Computed values

We ran r2SCAN on the monoclinic manganese aluminum boride MnAlB (010) surface (C2/m, no. 12) (film 5.8 angstroms in thickness) and found that its WF is 4.41 eV.

We ran PBEsol on the monoclinic cobalt chromium selenide CoCr₂Se₄ (001) surface (C2/m, no. 12) (film 16.3 angstroms in thickness) and found that its WF is 4.81 eV.

We ran PBEsol on the hexagonal Zr₂BTe (112̄0) surface (P6₃/mmc, no. 194) (film 3.6 angstroms in thickness) and found that its WF is 4.39 eV.

When the trigonal In-Sn compound In₂Sn₇ (101̄0) surface (P3̄1m, no. 162) (film 19.7 angstroms in thickness) is calculated with PBEsol, the WF is 4.00 eV.